Calculated properties

Compound  Space group  Case  experiment  Theory  Remark  Result
GeSiC2  P3m1  arsenic at the carbon position (As_C) (next to 3 Si), 1 in 18  -  PBE+D3(BJ)  doubtful  c-axis lattice parameter 6.671 angstrom; per-atom volume change ΔV/V_0 1.958 %
HfZrGeSiO8  I-4  -  -  PBE  doubtful  c-axis lattice parameter 10.61 angstrom
Li6O2ClBr  P4/mmm  manganese at the lithium position (Mn_Li) (site 2 of 3), 1 in 18  -  r2SCAN  -  c-axis lattice parameter 7.810 angstrom; average distance from the dopant site to its 2 nearest neighbors 1.922 angstrom; per-atom volume change ΔV/V_0 3.750 %
InVP2I2  P-6m2  tellurium at the iodine position (Te_I), 1 in 8  -  PBE+D3(BJ)  doubtful  c-axis lattice parameter 12.36 angstrom
RhAsI  P3m1  tin at the arsenic position (Sn_As), 1 in 9  -  PBE+D3(BJ)  doubtful  c-axis lattice parameter 5.368 angstrom
ScAlN2  P3m1  cadmium at the aluminum position (Cd_Al), 25% Cd  -  PBE  -  c-axis lattice parameter 4.395 angstrom; average distance from the dopant site to its 4 nearest neighbors 2.366 angstrom; per-atom volume change ΔV/V_0 0.677 %
ErTlSeTe  R3m  -  -  PBE  doubtful  c-axis lattice parameter 23.68 angstrom
GeSi2C2Sn  P3m1  nitrogen at the carbon position (N_C) (next to 3 Si and 1 Sn), 1 in 8  -  r2SCAN  -  c-axis lattice parameter 8.703 angstrom; average distance from the dopant site to its 4 nearest neighbors 2.166 angstrom; per-atom volume change ΔV/V_0 0.756 %
alpha-cristobalite SiO2  -  -  a = 4.97, c = 6.92 Å (α cristobalite)  PBEsol  doubtful  c-axis lattice parameter 6.976 angstrom
Ga3AlAs4  P-4m2  under +1% of biaxial strain in the (001) plane  -  PBEsol  doubtful  c-axis lattice parameter 11.15 angstrom
LiCdSn  P6_3/mmc  zinc at the tin position (Zn_Sn), 25% Zn  -  PBEsol  doubtful  c-axis lattice parameter 6.527 angstrom
ZrO2  P42/nmc  N substituting for O, 1 in 16  -  PBEsol  doubtful: the cells may differ in a second way, such as a distortion that only some of them made, so their differences needn't come from the stated change  c-axis lattice parameter 5.170 angstrom; per-atom volume change ΔV/V_0 2.075 %
PtSeTe  P-3m1  -  -  PBE  doubtful  c-axis lattice parameter 10.47 angstrom
CsCrS2  R-3m  antimony at the sulfur position (Sb_S), 1 in 14  -  r2SCAN  doubtful  c-axis lattice parameter 23.21 angstrom; average distance from the dopant site to its 3 nearest neighbors 2.655 angstrom
MgCuO2  I4_1/amd  -  -  LDA  doubtful  c-axis lattice parameter 9.062 angstrom
GaBNP  P-6m2  -  -  PBE+D3(BJ)  doubtful  c-axis lattice parameter 6.720 angstrom